Simulation summary

[rev-vdW-DF2] Cl-covered Si(001)-2×1, band of the symmetric Si-Cl stretch of Cl bonded to Si (mixed with the Ge-Si stretch of Si bonded to three Cl and Ge; one mode per cell) at the reacting site after the step SiCl2(g) + Cl* → SiCl3* (at a surface Ge atom next to Si), 2.4 nm² cell (remark: the product may have lower forms): vibrational frequency in the harmonic approximation = 490 cm-1
[ωB97M-V/SMD//B3LYP-D4] first transition state in the aqueous oxidation of the Si-P bond of SiH2(OH)-PH2 (a cluster model of phosphorus-doped silicon) by H2SO5, 3 further explicit waters, etchant at 1 mol/L, its parts already together, multistep oxidation; at this point: P-O forms, O-O breaks and H transfer: Si-P WBO (bond to leaving group) = 0.93, intrinsic atomic orbital (IAO) charge on the Si center = 1.01 e, IAO charge q(P) of the leaving atom = -0.03 e
[r2SCAN+rVV10] initially bare CoSi2(111), ending in a Si-Co-Si trilayer, after adsorbing 3.6 F per nm², removal of one surface atom as SiF4(g), 1.10 nm² cell (remark: not checked against measurements; an upper bound): lowest-energy removal cost among the sites examined, any ligands taken off the surface = 2.21 eV
[DFT-PBEsol] hydroxylated α-Al2O3(0001) (15.3 bridging OH/nm²), band of the bend of CH bonded to two C and Ru (mixed with the wag of CH2 bonded to two C; the 3rd highest in wavenumber of 7 such; one mode per cell) at the reacting site after the step Ru(chd)(CO)3 → Ru(chd)(CO)2* + CO (chd = 1,3-cyclohexadiene), computational cell 1.4 nm² in area (remark: not checked against measurements; the product may have lower forms): IR intensity per cell with the field normal to the surface = 0.9 km/mol
[DFT-r2SCAN] Pt (space group Fm-3m), interstitial He, another low site, He next to 6 Pt, 1.97 Å from the nearest ideal Pt site (remark: run without spin, though r2SCAN would give the crystal moments): nearest He–Pt separation = 2.15 Å
[r2SCAN-D4//ωB97X-D3(BJ)] gaseous MoCl3(NCMe)2, name: bis(acetonitrile)trichloromolybdenum (remark: not checked against measurements; a ground state's spin is unsure; the ion may have a lower form): adiabatic electron affinity (optimised anion fragmented but still loosely held together) = 1.60 eV
[r2SCAN molecular dynamics] single-layer MoS2 in which S has been replaced by Cl at a density of 1.4 per square nanometre, recoil ejection of MoCl from the surface, MoCl (bridging ligands included) given a 15.32 eV kick normal to and out of the surface, 5 Mo-S and 2 Cl-Mo bonds to the surface, Mo lying 1.77 Å below the top atom, 1.40 nm² lateral cell, 0 K, one MD run: MoCl displacement along the outward normal at t = 12.62 fs = 0.57 Å, MoCl displacement along the outward normal at t = 24.62 fs = 1.02 Å, MoCl displacement along the outward normal at t = 42.08 fs = 1.56 Å, MoCl displacement along the outward normal at t = 60.36 fs = 2.07 Å, MoCl displacement along the outward normal at t = 78.56 fs = 2.57 Å, MoCl displacement along the outward normal at t = 96.86 fs = 3.03 Å
[r2SCAN+rVV10] hydroxylated (111)-oriented slab of bixbyite Y2O3 with 3.1 bridged OH groups per nm², surface Y atom (bonded to 5 O, and to Cl of the adsorbate; 1.2 Å below the adsorbate-free surface's top heavy atom) beside reacted MoO2Cl2 (split into ClMoO2 (on O and Y) and Cl (on Y)), areal coverage of 0.52 per square nanometer (remark: other products may be lower): shortest Y-O bond distance = 2.17 Å, longest Y–O bond length = 2.34 Å, Y–Cl bond length to the adsorbate = 2.91 Å
[PBEsol ΔSCF on r2SCAN+rVV10 geometries] adsorbate-free Ir (111) facet, Ru atom (in C7H9Ru; bonded to 5 C, and to 4 Ir of the surface) of the adsorbed product of the step Ru(EtCp)2 → Ru(EtCp)* + EtCp*, areal coverage of 0.98 per square nanometer (remark: not checked against measurements; the product may have lower forms; less sure for a transition metal in a compound): core-level Ru 3d5/2 binding-energy shift (relative to Ru bonded to 10 C in gaseous Ru(EtCp)2, after adding the adsorbate-free surface's work function) = -0.13 eV
[RPBE//r2SCAN+rVV10] low-cristobalite SiO2(101) with 4.9 OCH3 per square nanometre, etch step (*O)3Si(OCH3) + HF(g) + H2O(g) → (*O)3SiF + CH3OH(g) + H2O(g) (HF replacing OCH3, with H2O as the proton's relay), simulation box with 1.63 nm² in-plane area (remark: not checked against measurements): coadsorption energy E_coads of both reactant molecules (negative = bound) = -0.57 eV, reaction energy from separated reactants to separated products = -0.53 eV, energy of the separated products relative to the separated reactants for the best site found = -0.57 eV, final-state energy relative to the separated reactants (products still adsorbed) = 0.75 eV, ΔE for desorbing both volatile reaction products = -1.28 eV
[RPBE//rev-vdW-DF2] reaction AlH(CH3)2* → Al(CH3)2* + H* on Al-terminated θ-CuAl2(001) precovered with 2.2 hfac per nm², 1.83 nm² cell, hfac: hexafluoroacetylacetonate (remark: this method puts whole depositions too far uphill; the layer rearranges into a lower form than its reference; the layer has a lower arrangement that the search missed; the search may have missed a lower arrangement of the layer): ΔrE for separately adsorbed species = 0.37 eV
[HSE06 ΔSCF] SiO2 layer on the (001) surface of silicon, O atom (bonded to 2 Si at 1.62 Å with an angle of 132°; 3.2 Å from the defect's centre; 3.0 Å into the amorphous SiO2 from the interface) at a Si dangling bond (backed by three Si, a model of the Pb1 centre) with added CH3 (charge 0; 0.5 Å into the amorphous SiO2 from the interface) in a stack (remark: atoms' shifts narrowly missed their lab check; one small model of the interface): O 1s binding energy shift relative to the average inside the defect-free amorphous SiO2 = -0.21 eV
[LAK on r2SCAN geometries] amorphous In-Ga-Zn oxide (In:Ga:Zn = 4:1:1), O atom (bonded to 4 In; 2.99 Å from the defect) at interstitial H (charge +1; as a hydroxyl; nearest metals Ga at 2.6 Å, In at 2.6 Å, In at 2.8 Å, In at 3.0 Å and In at 3.3 Å) (remark: such values missed their lab check; a learned potential made the glass; the structure isn't a minimum in HSE06; includes a lasting rearrangement of the glass): nuclear quadrupole coupling constant C_Q of ¹⁷O = 2.61 MHz
[harmonic transition-state theory on rev-vdW-DF2] the reaction Al(N(CH3)2)2(Cp)* → Al(N(CH3)2)2* + (Cp)* on Al/Cu-terminated η2-CuAl(001) (axes b < c < a) (remark: this method missed its lab check on barriers; the barrier may be too low, as DFT didn't follow the whole path): log10 of the reverse rate coefficient in s⁻¹ per surface site at 300 °C, for unit coverages of the reacting species = 3.0, log10 of the fraction of gas-phase collisions with the surface that lead to reaction at 300 °C = 0.0
[rev-vdW-DF2 on r2SCAN+rVV10 geometries] hydrogenated amorphous silicon-carbon alloy (a-SiC:H) with 42 at.% H (model composition Si40C44H60), reaction Si-Si + H2S → Si-SH + H-Si of one molecule with one Si-Si bond, at one 2.39 Å bond picked for a low product, with the attacked Si bonded to 2 C and 2 Si, and the leaving Si to 1 H, 2 C and 1 Si at angles of 98°, 116° and 116° to the bond (remark: the same calculation in r2SCAN+rVV10 missed its lab check on reaction energies; the glass is a bond-switching model): overall reaction energy from the free gas molecule and guest-free glass to the product (negative if downhill) = 0.04 eV
[DD-PBE0 on HSE06 geometries] MgO, nickel atom occupying a magnesium lattice site, charge 0, spin 1, about Oh symmetry, nucleus: O with 5 Mg at 2.10 Å and 1 Ni at 2.11 Å, 2.11 Å from the atom with the most spin, mean of 6 alike: isotropic hyperfine interaction with the oxygen-17 nucleus = -17.4 MHz, ¹⁷O dipolar hyperfine coupling T (A∥ = a_iso + 2T) = -4.44 MHz, ¹⁷O CQ = -1.49 MHz, ∫(ρ↑ − ρ↓) dV over the atom's Voronoi cell = 0.037 electrons
[r2SCAN+rVV10] orthorhombic (Pca2_1) HfO2(001) ferroelectric capacitor with Ti-terminated TiN(111) electrodes at zero bias, 8 cation planes thick, rock-salt TiN strained to fit the film, abrupt single-domain model, polarization counted from cubic fluorite, with 1/2 O added and 1/2 H added for each outermost cation at its top interface, polarized toward the top interface (remark: the same calculation in HSE06 missed its lab check): electron barrier height for polarization directed away from the interface = 1.10 eV, conduction-band offset from the electrode Fermi level (P toward the interface) = 1.13 eV, p-type SBH (polarization away from the interface) = 3.87 eV, hole barrier height for polarization directed toward the interface = 3.84 eV
[r2SCAN+rVV10] planar-constrained hexagonal h-AlN with 8.33% of the cations replaced by Be and 8.33% by Ge, zero external stress, random alloy modelled by one Al40Be4Ge4N48 SQS: effective coordination number (ECN) of N = 4.4, mean bond distance of N to its bonded neighbours = 1.922 Å
[RPBE on r2SCAN geometries] Ag (space group Fm-3m), dissolved Bi (remark: the same calculation in r2SCAN missed its lab check on differences between solutes): activation energy for vacancy-mediated diffusion at equilibrium, referenced to the most stable site = 0.98 eV
[r2SCAN + one-dimensional multiphonon theory with HSE06 coupling] C (space group Fd-3m), Ti on C's site, net spin 0 μB at charge 0 and 1 μB at charge -1 (remark: the carrier changes its orbital on the way; from an extrapolated curve; depends on where the coupling is taken; such values missed their lab check badly, and real capture can be far faster): electron trapping cross-section at 300 K, direct multiphonon mechanism, trap charge 0 before capture = 1.8e-14 cm²
[RPBE on rescaled r2SCAN geometries] hexagonal TaN (space group No. 189), argon trapped by the tantalum vacancy, minimum-energy Ta position, Ar coordination: 3 N + 1 Ta (remark: not checked against measurements; the small cell strains the interstitial, raising its energy; includes the vacancy's move to another kind of site): binding energy of interstitial argon to the vacancy excluding ZPE (positive for attraction) = 6.85 eV, Ar–vacancy binding energy (relative to interstitial Ar, positive for attraction, with r2SCAN ZPE correction) = 6.87 eV
[rev-vdW-DF2] SiHI2 adsorbed on Si-terminated RhSi(011) (MnP type, axes b < a < c) carrying 8.2 preadsorbed I per nm², slab area 1.58 × 10⁻¹⁴ cm² per cell (remark: this method missed its lab check on clean surfaces; the layer rearranges into a higher form than its reference, and a lower one may exist; an adsorbed state may be short-lived): ΔΔE_ads vs. clean surface (positive = weaker binding) = 2.59 eV
[r2SCAN+rVV10] ScF3(100) at its sixfold site, top Sc atom (originally bonded to 6 F) carrying 2 PMe3, 1.62 nm² cell (remark: a state may be metastable): q_Bader(Sc) = 2.12 e, total Bader charge on the ligands = 0.29 e, outward movement of the Sc atom = 2.67 Å, bond length from the Sc atom to its nearest bonded surface atom = 2.02 Å, number of surface bonds retained by the Sc atom = 3
[RPBE on PBEsol geometries] cubic Nb (space group No. 229), Nb_i at the pure edge dislocation, b = (1/2)⟨111⟩,, slip vector 1/2⟨111⟩ on (110), line sense along ⟨112⟩, one defect per 8.0 Å of dislocation length (remark: the same calculation in r2SCAN missed its lab check in other metals; may not be converged with the cell's size): binding energy to the dislocation (positive = attractive) = 3.19 eV
[transition-state theory on r2SCAN+rVV10] pristine α-MoO3(010), ligand transfer O* + SOF2 → O-SOF* + F*, which hands F to a top Mo atom (originally bonded to 6 O), periodic surface cell, 1.29 nm² in area (remark: not checked against measurements; the slab may be too thin): log10 of the reaction rate per free site (s⁻¹) from the gas at 1 Torr and 150 °C = -15.5, log10 of the reaction rate per free site (s⁻¹) from the gas at 1 Torr and 250 °C = -12.3, log10 of the reaction rate per free site (s⁻¹) from the gas at 1 Torr and 350 °C = -10.1, log10 of the rate constant (s⁻¹) from the adsorbed state at 150 °C = -7.1, log10 of the rate constant (s⁻¹) from the adsorbed state at 250 °C = -3.5, log10 of the rate constant (s⁻¹) from the adsorbed state at 350 °C = -1.0
[LAK ΔSCF on r2SCAN geometries] amorphous indium zinc oxide with an atomic In:Zn ratio of 1:1, O atom (neighbours Zn at 1.96 Å (which has 4 O), Zn at 1.98 Å (4 O), In at 2.09 Å (5 O), In at 2.28 Å (6 O)), defect-free, melt-quenched sample 7 (remark: not checked against measurements; a learned potential made the glass): O 1s XPS binding energy shift vs. the mean over O atoms in the defect-free film = 0.40 eV
[r2SCAN+rVV10] Ca adatom on freestanding 1H-MoS2 (monolayer) with one Mo atom substituted by Re, adsorption site, 81-atom periodic sheet: HOMO energy relative to the vacuum level on the atom's side = -3.48 eV, lowest unoccupied level relative to vacuum on the atom side = -3.28 eV
[DD-PBE0 on HSE06 geometries] monoclinic ZrO2 (space group No. 14), vacancy-titanium pair (Vac_{O}–Ti_{Zr}), charge 0, spin 1, on the O site with 3 Zr at a mean 2.09 Å, about C1 symmetry, nucleus: O with 4 Zr at 2.13 to 2.36 Å, 4.38 Å from the atom with the most spin: isotropic hyperfine interaction with the oxygen-17 nucleus = -2.62 MHz, ¹⁷O dipolar hyperfine coupling T (A∥ = a_iso + 2T) = -1.69 MHz, ¹⁷O CQ = -0.77 MHz, ∫(ρ↑ − ρ↓) dV over the atom's Voronoi cell = 0.056 electrons
[B2GP-PLYP-D3(BJ)//ωB97X-D3(BJ)] gaseous ZrH4, name: zirconium tetrahydride (remark: this method's mean absolute error is over its lab check's limit): adiabatic EA = 0.87 eV
[rev-vdW-DF2] bare (111)-oriented Rh, band of the antisymmetric Rh-O stretch of O bonded to C and three Rh (mixed with the skeletal bend at Rh bonded to O and 9 Rh; the higher in wavenumber of 2 such; one mode per cell) at the reacting site before the step OMe* + H* → MeOH (earlier: MeOH dissociates at a bond to H), computational cell 1.0 nm² in area (remark: such values missed their lab check in r2SCAN+rVV10): vibrational frequency in the harmonic approximation = 344 cm-1
[DFT-HSE06] cadmoselite (CdSe), interstitial fluorine, Δμi = 0 for all elements, relative to the elemental phases (remark: a lower state may be missing; not checked against measurements): defect formation energy at the valence band maximum (q = +1) = -1.64 eV
[B3LYP-D4/C-PCM] third TS for oxidizing the Ga-As bond of the Ga(OH)2(H2O)-AsH2 model of GaAs with H2O2 in aqueous solution, 1 further explicit water, etchant at 1 mol/L, multistep oxidation; at this point: As-O forms, Ga-As breaks, O-O breaks and H transfer: Ga(central)–As(leaving) bond length = 2.957 Å, magnitude of the imaginary frequency ν‡ = 550 cm-1